DFT results

formula & space group & system & theory & remark & result \\
\hline
Pd3Ni3Ge2Si & P-62m & - & GGA-PBEsol & - & stiffness matrix element C33 225.3 GPa; stiffness matrix element C44 98.92 GPa; ν_H 0.357; speed of sound (longitudinal, polycrystalline) 5.382 km/s; v_t (polycrystal) 2.536 km/s; Debye temperature from elastic constants 362.7 K \\
Zr5TiZn6 & Cmmm & - & GGA-PBEsol & - & compression modulus 119 GPa \\
SrCuTeO6 & P312 & neutral Sr_i center, supercell size: 27 atoms, reference: pure elements & GGA-PBEsol & - & energy of formation -5.69 eV \\
tetragonal ADA (H6AsNO4) & - & S_N center, 1/4 substitution & AM05 & doubtful: the cell's symmetry or starting geometry may have kept it from a lower structure & largest atomic spin magnetic moment 0.196 μ_B \\
TiPdIn & P-62m & - & DFT-LDA & - & ΔH_f -0.49 eV/atom \\
Co6Cu & C2/m & - & r²SCAN & - & mean density of states in a window of roughly ±0.4 eV centred on E_F 0.743 states/eV per atom; DOS spin polarization near E_F -63.67 %; largest atomic spin magnetic moment 1.929 μ_B \\
Hf7Ta & Im-3m & - & GGA-PBEsol & doubtful: the cell and its end members may not have kept one structure & ΔH_mix from the Im-3m end members Ta and Hf 33.69 meV atom⁻¹ \\
TiTaMoRh & F-43m & (110) slab, t_film = 8.8 Å & optB88-vdW & - & work function Φ 4.39 eV \\
orthorhombic Cd2SnO4 & - & - & TASK & - & computed energy band gap 2.01 eV \\
LiNbO2 & P63/mmc & - & HSE06+SOC & - & computed largest E_g near the Fermi energy 2.396 eV; computed gap between the highest occupied and lowest unoccupied levels 2.396 eV \\
Zr2SnPtSe8 & P3m1 & - & r2SCAN+D3(BJ) & - & a-axis length 3.774 Å; cell length c 23.95 Å \\
Pd13Tl9 & P-3m1 & neutral Va_Pd center (site 1 of 4), supercell size: 44 atoms, chemical potential limit: Tl-rich & DFT-LDA & doubtful: it includes the strain energy of another functional's geometry & energy of formation 0.98 eV \\
Mg2NiBr6 & C2/m & ultrathin sheet, 2 ML & DFT-LDA & - & ionization energy 6.82 eV \\
Mn3Ge2 & R-3m & (10-11) slab, t_film = 4.2 Å & PBEsol+DMFT & - & largest persistent d-electron local moment in the paramagnet 1.951 μ_B; largest unscreened (instantaneous) d-shell local moment 2.707 μ_B; quasiparticle mass renormalisation 2.753 \\
NiTa2O6 & P4_2/mnm & (001) slab, t_film = 18.0 Å & HSE & doubtful & computed energy band gap 3.95 eV \\
alpha-Ta2C & - & Si_C center, 1/9 substitution & HSE & - & mean density of states in a window of roughly ±0.4 eV centred on E_F 0.215 states/eV per atom \\